Calculated properties

According to r2SCAN-D4/SMD//B3LYP-D4 with no outer waters, the aqueous conversion of [Sc(C2O4)2(H2O)3]⁻ (pentagonal bipyramidal, singlet, ligand bound by 4 carboxyl O) to [Sc(C2O4)2(H2O)2]⁻ (octahedral, singlet, ligand bound by 4 carboxyl O) (balanced by liquid water; ligand, in any protonation state: oxalate) (remark: not checked against measurements) has a ΔG⦵ at 25 °C of 3.6 kJ/mol.
According to r2SCAN-D4/SMD//B3LYP-D4 with no outer waters, the aqueous conversion of [Ce(SO4)(OH)(H2O)7]⁺ (tricapped trigonal prismatic, singlet, ligand bound by 1 sulfuryl O) to [Ce(SO4)(OH)(H2O)5]⁺ (square antiprismatic, singlet, ligand bound by 2 sulfuryl O) (balanced by liquid water; ligand, in any protonation state: sulfate) (remark: not checked against measurements) has a ΔG⦵ at 25 °C of -14.1 kJ/mol.
At the ωB97M-V/SMD//B3LYP-D4 with no outer waters level, the aqueous conversion of [Zr(C7H4O3)(H2O)6]²⁺ (square antiprismatic, singlet, ligand bound by 1 carboxyl O and 1 phenolic O) to [Zr(C7H5O3)(OH)(H2O)5]²⁺ (dodecahedral, singlet, ligand bound by 2 carboxyl O, protonated at phenolic O) (balanced by liquid water; ligand, in any protonation state: salicylate) (remark: not checked against measurements) shows a ΔG⦵ at 25 °C of 7.1 kJ/mol.
At the ωB97M-V/SMD//B3LYP-D4 with no outer waters level, the aqueous conversion of [TiCl2(OH)3(H2O)]²⁻ (distorted octahedral, doublet) to [TiCl2(OH)3]²⁻ (trigonal bipyramidal, doublet) (liquid water as the balancing species) (remark: not checked against measurements) shows a ΔG⦵ at 25 °C of -11.6 kJ/mol.